Simulation summary

compound & system & theory & remark & closest nonbonded contact between adsorbate F and surface Mo [angstrom] & largest S-F bond length change upon adsorption [angstrom] \\
\hline
SF6 adsorbed on Mo(110), with half a layer of O in threefold hollows (2×1) & coverage 0.89 per nm², intact & r²SCAN+rVV10 & at best metastable, as a reacted form is lower in r2SCAN+rVV10 & 3.21 & 0.014 \\